Simulation summary

## tetragonal SnInAgSe₄ (I4̄, #82)
AMSET without the carriers' screening of phonons (r²SCAN's bands fitted to HSE06's, with spin-orbit coupling) results
relative contribution of polar optical phonons to electron scattering in the pure crystal at 900 K: 95 %
n-type power factor anisotropy at 900 K (AMSET, best-axis peak over worst-axis value at the same doping): 1.4
maximum n-type power factor along the best axis at 900 K (AMSET): 6.2 μW/(cm K²)
σ (AMSET, n_e = 10¹⁹ cm⁻³, T = 900 K): 111 S/cm
AMSET carrier mobility at an n-type doping level of 10¹⁹ cm⁻³ and T = 900 K: 69 cm²/Vs

## orthorhombic ZnCa₂AsN (Fmmm, #69), temperature: 300, grain: 50
Boltzmann equation in the hybrid HSE06 results
mean relative phonon linewidth at 300 K (BTE, HSE06): 2.98 %
wave-like tunneling fraction of κ_L at 300 K from the Boltzmann transport equation with HSE06: 11.47 %

## monoclinic Ga₄HgSb₄Te (Cm, #8)
HSE06 hybrid DFT results
volume: 30.1 Å3/atom

## Hf2NbMn3 (Amm2), no spin
r2SCAN meta-GGA results
volume: 15.3 Å3/atom

## YPd2In (P63/mmc)
r2SCAN meta-GGA results
formation enthalpy: -0.88 eV atom⁻¹

## tetragonal NiGeTeO₆(1 0 0) surface (P4₂nm, #102)
r²SCAN+U results
surface formation energy: 1.30 J/m^2

## tetragonal Ga₂SiTe (I4̄2d, #122)
PBEsol, with HSE06's band energies results
electron mobility along the c axis of a tetragonal, trigonal or hexagonal crystal: 170 cm²/Vs
electron valley factor: 6.4

## Sc5S6 (C2/m)
DFT (PBEsol) results
K_0: 89 GPa